Computed values

Rb substituting for Ba (5-fold site) in Ba3WO6 (C2/m, No. 12) (1/12 substitution) was studied in DD-r2SCANH (remark: doubtful: the k-mesh, or the interpolation on it, may be too coarse), where its computed widest gap near the Fermi level equals 3.951 eV and its computed gap between filled and empty levels equals 0.751 eV.
Within AM05, AgAu3Sn4Sb4 (P-43m, No. 215) is found to have a shear modulus (Hill average) of 7.16 GPa, a Young's modulus (Hill average) of 20.80 GPa, a highest zone-centre vibration of the computed cell of 127.2 cm⁻¹, an energy of mixing from AgSnSb and AuSnSb in the F-43m structure of 0.531 meV/atom, a Poisson's ratio (Hill average) of 0.452 and a longitudinal speed of sound in a polycrystal of 3.017 km/s.
Within r2SCAN meta-GGA, the (1 0 0) facet of AgZn2GaO4 (I-42m, No. 121) (9.6 Å thick) is found to have a computed smallest direct gap of 1.050 eV.
Ag7AuAlGeSb (Cm, No. 8) was studied in PET-OMAD-S (machine-learned potential), where its shear modulus (Hill average) equals 21.41 GPa, its Young's modulus (Hill average) equals 59.93 GPa, its highest zone-centre vibration of the computed cell equals 212.5 cm⁻¹, its energy of mixing from Ag7AuAl2Sb and Ag7AuGe2Sb in the Cm structure equals 0.074 meV/atom, its Poisson's ratio (Hill average) equals 0.400 and its longitudinal speed of sound in a polycrystal equals 3.537 km/s.
The (1 1 0) facet of TiPd (P4/mmm, No. 123) (3.9 Å thick) was studied in HSE06 hybrid DFT, where its density of states within about 0.2 eV of the Fermi level equals 0.920 states/eV per atom.
The (001) surface of VGa2Al8 (P-1) (13.9 Å film) was studied in DFT (PBEsol), where its work function equals 4.3 eV.
Bi substituting for Nb (site 5 of 5) in Nb5CrCN5 (Pm, No. 6) (1/10 substitution) was studied in HSE06 hybrid DFT (remark: not the ground state), where its density of states within about 0.4 eV of the Fermi level equals 0.252 states/eV per atom, its spin polarisation near the Fermi level equals 4.61 %, its net spin moment of the cell equals 6.165 μB and its largest spin moment on one atom equals 2.970 μB.
Within r2SCAN+rVV10, Si substituting for P (site 5 of 5) in In4Al2P5Sb (P1, No. 1) (1/10 substitution) (remark: doubtful: the k-mesh, or the interpolation on it, may be too coarse) is found to have a net spin moment of the cell of 0.333 μB and a largest spin moment on one atom of 0.055 μB.
Pd substituting for Ag in CaAg2O4 (I4_1/a, No. 88) (1/8 substitution) was studied in SevenNet-0+D3(BJ) (machine-learned potential), where its substitution energy equals -0.7 eV.
Within PET-OMat-S (machine-learned potential), Ag substituting for Ir in TiIrAu (C2/m, No. 12) (1/12 substitution) is found to have a substitution energy of 0.9 eV.
Within r2SCAN meta-GGA, Sn5TeSe5 (P-1) is found to have a density of states within about 0.4 eV of the Fermi level of 0.398 states/eV per atom.
A neutral F vacancy in CsClF2 (Pnnm) (32-atom cell) was studied in r2SCAN meta-GGA, where its net spin moment of the cell equals 1 μB and its largest spin moment on one atom equals 0.460 μB.
Li3UO4 (I4/mmm, No. 139) was studied in TASK, where its net moment equals 0.1 μB/atom.
Within HSE06 hybrid DFT, the (1 0 0) facet of SrMnGe (P4/nmm, No. 129) (6.0 Å thick) (remark: doubtful) is found to have a work function of 2.7 eV.
Within r2SCAN meta-GGA, HfVMnSi2 (C2/m, No. 12) is found to have a computed band gap of 0.0 eV.
Within HSE06 hybrid DFT, Pt substituting for Ni in Ti2Ni2Zn3 (R-3m, No. 166) (1/8 substitution) is found to have a density of states within about 0.4 eV of the Fermi level of 0.354 states/eV per atom.
ordered Ba0.5Sr0.5Al2O4 (P1, No. 1) was studied in GAM, where its static permittivity equals 13.
Within HISS, the (11-20) facet of ordered GeHf0.5Ti0.5O3 (R3m, No. 160) (8.4 Å thick) is found to have an electron affinity of 2.4 eV.
A neutral Al vacancy in Hf6RuAl2 (P-62m) (27-atom cell) was studied in r2SCAN meta-GGA, where its mean outward shift of the defect site's first shell of neighbours equals -0.012 Å and its largest shift of a host atom equals 0.200 Å.
Within r2SCAN+SOC, Al substituting for Zn in NbPt9Zn2 (P4/mmm) (1 in 4) is found to have a density of states within about 0.4 eV of the Fermi level of 0.544 states/eV per atom.
Within AK13, Cl substituting for S (6-fold site) in ScTl2BiS4 (P2/m, No. 10) (1/16 substitution) is found to have a computed widest gap near the Fermi level of 1.853 eV and a computed gap between filled and empty levels of 0.000 eV.
Mg substituting for Zn in Hf4ZnN3 (P6_3/mmc, No. 194) (1/6 substitution) was studied in r2SCAN meta-GGA, where its density of states within about 0.4 eV of the Fermi level equals 0.324 states/eV per atom.
The (11-20) facet of IrCo3Ni (R3m, No. 160) (7.7 Å thick) was studied in BEEF-vdW, where its work function equals 4.7 eV.
CaZnGe (P6_3/mmc, No. 194) was studied in HSE06 hybrid DFT (remark: doubtful: it includes the strain energy of another functional's geometry), where its energy of formation equals -0.6 eV/atom.
The (110) surface of Ni3Sn2Sb (Cmcm) (17.7 Å film) was studied in r2SCAN+rVV10, where its density of states within about 0.2 eV of the Fermi level equals 0.528 states/eV per atom.
Within vdW-DF, a neutral Cs vacancy defect (next to 3 As and 9 Cs) in Cs3As (P6_3cm, No. 185) (supercell size: 24 atoms, chemical potential limit: Cs-rich) (remark: doubtful: it includes the strain energy of another functional's geometry) is found to have a defect formation energy of 0.8 eV.
The (1 0 0) facet of Fe2PdAl2B2 (Cmmm, No. 65) (5.8 Å thick) was studied in DFT (PBEsol), where its surface energy equals 2.7 J/m2.
A neutral Pt vacancy defect (site 2 of 2) in SnPt3Se8 (P-3m1, No. 164) (36-atom supercell) was studied in r2SCAN+D3(BJ)-ATM+SOC, where its density of states within about 0.4 eV of the Fermi level equals 0.300 states/eV per atom.
Within r2SCAN+SOC, Zr substituting for Nb (8-fold site) in Nb6Si5 (C2/c, No. 15) (1/24 substitution) is found to have a density of states within about 0.4 eV of the Fermi level of 0.490 states/eV per atom.
Within HISS, the (11-20) surface of In2Al3P3Sb2 (R3m) (4.2 Å film) is found to have an ionization energy of 6.1 eV.
The (1 0 0) facet of NiSn4 (P4/nbm, No. 125) (6.3 Å thick) was studied in HSE03 (remark: doubtful), where its work function equals 4.3 eV.
Within HSE06 hybrid DFT, Ag substituting for Sr in rock-salt SrO (Fm-3m) (1 in 16) (remark: doubtful) is found to have a net spin moment of the cell of 1 μB and a largest spin moment on one atom of 0.193 μB.